{"formula": "Ru at the grain boundary of a Σ5 (001) twist bicrystal of fcc Cu", "case": "substituting for Cu, 3.13 solute atoms per nm²", "xc": "PBEsol + Landauer transport", "remark": "the same calculation in r2SCAN missed its lab check on pure metals' clean boundaries; what a magnetic solute adds depends strongly on the functional; the functionals differ on the solute's moment; may not be converged; its magnetic state is unsure", "RA_↑ [fΩ m²]": 1.23, "spin-down RA product [fΩ m²]": 1.23}
{"formula": "Co solute at the (112̄3)[11̄00] STGB in hcp Ru", "case": "substituting for Ru, 3.63 solute atoms per nm²", "xc": "r²SCAN + Landauer transport", "remark": "this method missed its lab check on pure metals' clean boundaries; the solute changed the boundary's structure; what a magnetic solute adds depends strongly on the functional; the functionals differ on the solute's moment; may not be converged", "RA_↑ [fΩ m²]": 1.30, "spin-down RA product [fΩ m²]": 1.24}